the gas-phase ion-pair formation e⁻ + SnMeBr3 → SnMeBr2⁺ + Br⁻ + e⁻
functional: r2SCAN-D4//ωB97X-D3(BJ)
remark: not checked against measurements
reaction threshold energy from thermochemistry at 0 K: 7.47 eV